Calculated properties

Ta2SnO6 in C2/m, -1.6% biaxial strain in the (001) plane; r²SCAN; electron effective mass: 0.96 electron masses
In2 Mg1 O4 in Cmce; MACE-MPA-0 (machine-learned potential); volume: 12.9 Å³ per atom
Ba3 Co2 O6 in I4/mmm; GGA-PBEsol; magnetic moment: 0.58 μB per atom
ilmenite AgSbO3 in R-3; DFT-LDA (remark: doubtful: it relaxed to a cell whose proportions differ from the given one's by over 8%); formation energy: -1.19 eV per atom
La3Pt2N3P2 in I4/mmm; GGA-PBEsol; formation energy: -1.17 eV per atom
Ca3Al3Ge2NbO14 in P321, on the lattice of Ca3Al3Si2NbO14; GGA-PBEsol (remark: doubtful); hole mass (harmonic mean over directions): 2.382 m_e
C14H4I6N4 in P-1; HSE06+D3(BJ); calculated smallest direct gap: 2.320 eV
alpha-AgGaO2, +0.8% [0001] uniaxial strain; WC; electron effective mass: 0.30 electron masses
Mg3RuPd2Ge3 in P-62m; r²SCAN; density of states within about 0.2 eV of the Fermi level: 0.426 states/eV per atom
Al1 Nb2 Ta1 in P4/mmm; mBEEF; formation energy: -0.18 eV per atom
Br5 Cl1 Rb2 Zr1 in I4mm; DD-RSH-CAM; calculated band gap: 5.49 eV
NbAu2Co in P4/mmm; GGA-PBEsol; elastic constant C12: 206.5 GPa; elastic constant C13: 171.4 GPa; elastic constant C33: 222.8 GPa; elastic constant C44: 62.64 GPa; largest spin moment on one atom: 1.157 μB; Poisson's ratio (Hill average): 0.406
Ca2 Li1 O6 Ru1 in I4/m; SevenNet-0 (machine-learned potential); formation energy: -1.90 eV per atom
CrN in P63/mmc, -3% uniaxial strain along [1-100]; rSCAN; density of states within about 0.2 eV of the Fermi level: 0.644 states/eV per atom
Mg3 Ni2 Y1 in P6/mmm; HSE03; volume: 18.7 Å³ per atom
I6 Rb1 Ta1 in R-3m; HSE; formation energy: -0.89 eV per atom
Cl1 La1 Ni1 O6 in P312; GGA-PBEsol (remark: not the ground state; doubtful); hole mass (harmonic mean over directions): 4.359 m_e
InAlB2P4 in P3m1, -4.5% biaxial strain in the (0001) plane, other dimensions held; GGA-PBEsol; density of states within about 0.2 eV of the Fermi level: 0.263 states/eV per atom; energy relative to the unstrained cell: 48.85 meV/atom; mean in-plane stress, positive in tension: -10.74 GPa
Hg3S2Se in R3m; HSE; formation energy: -0.26 eV per atom
Al5 As3 N1 P1 in R3m, under 6 GPa; GFN1-xTB (tight binding); volume: 18.4 Å³ per atom
Cu3 La3 Sb4 in I-43d, biaxially strained by +1.5% in the (110) plane, cell otherwise fixed; r²SCAN; onset of strong absorption (10 per μm): 1.280 eV; reflectance at 589 nm: 50.27 %; refractive index at 589 nm: 4.376; extinction coefficient at 589 nm: 2.509; refractive index at 193 nm: 1.225; extinction coefficient at 193 nm: 2.117
Be2 N3 P1 in Cmc2_1; HSE; calculated band gap: 6.36 eV
O4 P1 Y1 in P6_222; r²SCAN (remark: doubtful); hole mass (harmonic mean over directions): 3.426 m_e
Ca2 Ir1 O4 in I4/mmm; BEEF-vdW; elastic constant C33: 263.0 GPa; elastic constant C44: 54.65 GPa; Poisson's ratio (Hill average): 0.339; longitudinal speed of sound in a polycrystal: 5.899 km/s; transverse speed of sound in a polycrystal: 2.912 km/s; elastic Debye temperature: 410.3 K